crystal  space group  theory  result
BiSn$_4$Se$_7$  Cm, No. 8  r2SCAN+rVV10  Bader partial charge averaged over Bi sites 1.10 e; Bader partial charge averaged over Sn sites 1.09 e; Bader partial charge averaged over Se sites -0.78 e
C$_2$H$_{10}$Cl$_2$N$_2$Pt  P4/mnc, No. 128  r2SCAN+rVV10  Bader partial charge averaged over N sites -1.06 e; Bader partial charge averaged over H sites 0.20 e; Bader partial charge averaged over Pt sites 0.64 e; Bader partial charge averaged over C sites 0.26 e; Bader partial charge averaged over Cl sites -0.55 e
Sr2MgAg4Al3  P-4m2  r²SCAN  Bader partial charge averaged over Sr sites 1.39 e; Bader partial charge averaged over Mg sites 1.41 e; Bader partial charge averaged over Ag sites -1.58 e; Bader partial charge averaged over Al sites 0.71 e
Cr2Al  P-3m1  r²SCAN  Bader partial charge averaged over Cr sites -0.21 e; Bader partial charge averaged over Al sites 0.42 e
La$_5$PdTe$_4$  I4/mmm, No. 139  r2SCAN+rVV10  Bader partial charge averaged over La sites 1.49 e; Bader partial charge averaged over Pd sites -1.74 e; Bader partial charge averaged over Te sites -1.43 e
PbCeAg$_2$Cl$_8$  P2/m, No. 10  r2SCAN+rVV10  Bader partial charge averaged over Ag sites 0.69 e; Bader partial charge averaged over Pb sites 1.34 e; Bader partial charge averaged over Ce sites 2.18 e; Bader partial charge averaged over Cl sites -0.61 e
NiRhPt$_2$  P4/mmm, No. 123  r²SCAN  Bader partial charge averaged over Ni sites 0.44 e; Bader partial charge averaged over Rh sites 0.20 e; Bader partial charge averaged over Pt sites -0.32 e
VFe$_3$As$_4$  Pm, No. 6  r²SCAN  Bader partial charge averaged over V sites 1.12 e; Bader partial charge averaged over Fe sites 0.49 e; Bader partial charge averaged over As sites -0.65 e
Ca5Pb3  P63mc  r²SCAN  Bader partial charge averaged over Ca sites 1.33 e; Bader partial charge averaged over Pb sites -2.21 e
RaSrGa$_4$O$_8$  Imm2, No. 44  r²SCAN  Bader partial charge averaged over Ra sites 1.68 e; Bader partial charge averaged over Sr sites 1.66 e; Bader partial charge averaged over Ga sites 1.90 e; Bader partial charge averaged over O sites -1.37 e
PbGaF$_5$  I4/m, No. 87  r²SCAN  Bader partial charge averaged over Pb sites 1.67 e; Bader partial charge averaged over Ga sites 2.21 e; Bader partial charge averaged over F sites -0.78 e
InSbSe$_2$  R-3m, No. 166  r2SCAN+rVV10  Bader partial charge averaged over In sites 0.69 e; Bader partial charge averaged over Sb sites 0.89 e; Bader partial charge averaged over Se sites -0.79 e